Simulation summary

Task: estimate the r2SCAN result for the (210) surface plane of half-Heusler LiBeAs.
Answer: surface energy σ 0.7 J/m2

Q: What does r2SCAN give for the (10-12) surface plane of AlB2-type ScB2 (space group #191)?
A: The surface energy σ is 3.1 J/m2.

Q: What does r2SCAN give for the (11-24) surface plane of hexagonal HoHfB4 (space group #191)?
A: The surface energy σ is 2.8 J/m2.

Q: What does r2SCAN give for the (100) surface plane of orthorhombic LiBa3Zr5Ta3O21 (space group #36)?
A: The surface energy σ is 1.1 J/m2.

Q: What does r2SCAN give for the (010) surface plane of monoclinic Ga2Te3 (space group #9)?
A: The surface energy σ is 0.3 J/m2.

Q: What does r²SCAN+rVV10 give for the (101) surface plane of chalcopyrite CdSiSb2?
A: The surface energy σ is 0.7 J/m2.

Task: estimate the r²SCAN+rVV10 result for the (001) surface plane of monoclinic Ag2HgGeTe3S (space group #8) (remark: may be polar).
Answer: surface energy σ 0.7 J/m2

Task: estimate the r2SCAN result for the (01-12) surface plane of rhombohedral Mg3GeN3 (space group #148).
Answer: surface energy σ 1.1 J/m2